Simulation summary

4H-SiC, complex formed by the C self-interstitial and Sc replacing Si (C_i–Sc_Si), in its lowest form at each charge by HSE06 (remark: not checked against measurements) => lowest of the three principal elastic dipole components, charge -1, Fermi level pinned to the VBM (positive = lattice dilation) 16.8 eV, intermediate principal value of the force dipole tensor (elastic dipole, positive for dilation of the crystal) in the -1 charge state, EF at the valence band top 25.6 eV, largest elastic dipole eigenvalue at charge -1, Fermi energy at the valence-band maximum (positive if the lattice expands) 42.6 eV
alpha-Al2O3 (R-3c), Ca on Al's site next to F on O's site, in its lowest form at each charge by HSE06 (remark: not checked against measurements) => lowest principal elastic dipole moment at charge 0 (positive sign: defect expands the lattice) 15.5 eV, second-largest principal component of the elastic dipole tensor for charge state 0 (positive if the defect expands the lattice) 21.1 eV, maximum eigenvalue of the elastic dipole tensor Pij for q = 0 (positive = expansive) 25.2 eV
monoclinic HfO2, complex formed by Nb replacing Hf and Al replacing Hf (Nb_Hf–Al_Hf), in its lowest form at each charge by HSE06 (remark: the pair may not be bound; the supercell may bias an open shell's anisotropy; not checked against measurements) => lowest of the three principal elastic dipole components, charge -2, Fermi level pinned to the VBM (positive = lattice dilation) -14.1 eV, intermediate principal value of the force dipole tensor (elastic dipole, positive for dilation of the crystal) in the -2 charge state, EF at the valence band top -3.7 eV, largest elastic dipole eigenvalue at charge -2, Fermi energy at the valence-band maximum (positive if the lattice expands) 2.4 eV
wurtzite GaN (P63mc), Fe on Ga's site next to a vacancy of Ga, in its lowest form at each charge by r2SCAN (remark: the spin is unsure; not checked against measurements) => lowest of the three principal elastic dipole components, charge +1, Fermi level pinned to the VBM (positive = lattice dilation) 1.5 eV, intermediate principal value of the force dipole tensor (elastic dipole, positive for dilation of the crystal) in the +1 charge state, EF at the valence band top 7.0 eV, largest elastic dipole eigenvalue at charge +1, Fermi energy at the valence-band maximum (positive if the lattice expands) 7.1 eV